Simulation summary

At the DFT (r2SCAN) level, La2Ir4GaSb3 [P-4m2, No. 115] shows an interband ε2 (3 eV) of 12 and an interband ε2 (5 eV) of 8.8.
At the DFT (r2SCAN) level, Ag5Ga4Sn [C2/m, No. 12] shows a volume of 18.2 Å³ per atom.